First-principles data

We ran PBEsol ΔSCF on r2SCAN+rVV10 geometries on a surface Ru atom (bonded to 6 Al and 4 Ru, and to O of the adsorbate; 0.1 Å above the adsorbate-free surface's top heavy atom) beside intact adsorbed H2O2 on bare RuAl(110) surface (coverage 1.00 × 10¹⁴ cm⁻²) (remark: its lab check passed, but had no case like this; at best metastable, as a reacted form is lower) and found that its ΔEB(Ru 3d5/2) relative to the substrate line is 0.18 eV.